Simulation summary

Calculations on PtRh$_{2}$Sc (space group P4/mmm, #123) with PBEsol yield a bulk modulus of 219 GPa.
Calculations on GaW$_{2}$P (space group P4mm, #99) with PBEsol yield a bulk modulus of 193 GPa.